pristine W(110), reaction Hf(OtBu)4 → Hf(OtBu)3* + OtBu* (Hf(OtBu)4 = tetrakis(tert-butoxo)hafnium) at a full inhibitor layer of acetic acid (bound by AcOH → C2H3O2* + ½ H2; 7.4 per nm²), 1.48 nm² surface unit cell, gas-phase pressure of 10 Pa by transition-state theory on optB88-vdW//r2SCAN+rVV10 (remark: not checked against measurements; a surface atom is drawn up, over an unknown barrier; from a constrained structure, not a true saddle; the final products' energy is unknown; the inhibitors move aside, over an unknown barrier; with estimated vibrations) → log10 of the net rate per site in s⁻¹ at 150 °C, ignoring competing reactions -91.2, log10 of the net rate per site in s⁻¹ at 250 °C, ignoring competing reactions -75.1, log10 of the net rate per site in s⁻¹ at 350 °C, ignoring competing reactions -64.2
oxygen vacancy (V_O) in the vicinity of the GeO2/Ge(001) interface, within a-GeO2, 4.9 Å beyond interface 2, first shell of 2 Ge by DFT-HSE06 (remark: one site in one model) → net spin magnetic moment in charge state -1 1 μ_B, shortest distance between Ge atoms on opposite sides of the vacancy, charge state -1 3.31 Å, Hirshfeld spin population of the most spin-polarized atom, Ge, charge state -1 0.39 μ_B
free-standing (0001) film of 10 cation layers cut from layered hexagonal (P63/mmc) ZnO, indices in the a, b, c = 3.4, 3.4, 4.4 Å setting, adsorbate-free by r2SCAN+rVV10 (remark: the same calculation in HSE06 missed its lab check; the k-mesh can miss a band edge) → ionization energy (IE) from the bulk VBM to the mean vacuum level of the two faces 5.70 eV
SiMe2(NMe2)2 adsorbed on β-Si3N4(0001) with 6.0 F and 6.0 NH per nm², molecular adsorbate, areal density 0.67 nm⁻² by ωB97M-V//r2SCAN+rVV10 (remark: not checked against measurements) → adsorption energy (negative if bound) -0.59 eV
a-C:H (36 at.% H, C96H54), reaction C=C + HF → C(F)-CH of one molecule with one C=C bond, at one 1.34 Å bond picked for a low transition state, with the attacked C bonded to 3 C, and the double bond's other C to 1 H and 2 C at angles of 116° and 128° to the bond by r2SCAN+rVV10 (remark: not checked against measurements; the glass is a bond-switching model) → pre-reaction complex (PRC) formation energy from the free gas molecule and the empty glass host -0.43 eV
interstitial Rh in amorphous Hf41Si11N48, initially placed in the largest voids and relaxed, averaged over sites by PBEsol on r2SCAN geometries (remark: not checked against measurements; a learned potential made the glass) → solution energy relative to bulk Rh -0.69 eV
gaseous FeCl2(CO)2, name: dicarbonyldichloroiron by ωB97M-V//ωB97X-D3(BJ) → ΔE_elec(triplet − quintet) 0.56 eV
aqueous cleavage of the Ge-Ge bond of Ge(GeH3)(OH)2-GeH3 (a cluster model of germanium) by HF with HCl, explicit solvation by 3 extra waters, 1 molar etchant in preassociated form, associative channel by ωB97M-V/SMD//B3LYP-D4 (remark: this method missed its lab check) → ΔG of the reactant complex vs. separated reactants (25 °C) 5.8 kJ/mol, first transition-state Gibbs energy referenced to infinitely separated reactants (germanium–fluorine bond formation and 3 hydrogen transfers, 25 °C) 17.0 kJ/mol, free energy of intermediate 1 (adduct) at 25 °C with respect to the separated reactants -3.1 kJ/mol, Gibbs free energy of TS2 (Ge–Ge cleavage with 2 H transfers) relative to the separated reactants at 25 °C 136.3 kJ/mol, G_rel of intermediate 2 after bond scission and attachment of a new group to the center (25 °C, reference: separated reactants) 122.6 kJ/mol, Gibbs energy ΔG of transition state 3 (involving 2 hydrogen transfers) at 25 °C referenced to the reactants at infinite separation 128.4 kJ/mol